formula & space group & method & energy relative to the C2/m structure [meV/atom] \\
\hline
GaNbO4 & Pnc2 & optPBE-vdW & 19.92 \\